Computed values

crystal	symmetry	case	method	remark	largest host-atom relaxation distance [Å]
Hf2TaNbC4	I4/mmm, no. 139	neutral N in an interstitial position, 32-atom supercell	r2SCAN meta-GGA	-	0.605
LiF	-	neutral Li self-interstitial, 32-atom supercell	r2SCAN meta-GGA	-	0.592
VTaO4	P2/c, no. 13	neutral Ta self-interstitial, 24-atom supercell	r2SCAN meta-GGA	doubtful	2.708
MgPt6Pd	Fm-3m, no. 225	neutral H in an interstitial position, 32-atom supercell	r2SCAN meta-GGA	-	0.065
Mg4RhNi	I422, no. 97	neutral O in an interstitial position, 24-atom supercell	r2SCAN meta-GGA	-	0.106
In5Al2As6Sb	Cm	neutral H interstitial, 28-atom cell	r2SCAN meta-GGA	-	0.480
CsAlCl4	Pnma, no. 62	neutral Al vacancy defect, 24-atom supercell	HSE06 hybrid DFT	-	2.693
In3AlP3As	Cm	neutral F interstitial, 32-atom cell	r2SCAN meta-GGA	-	0.471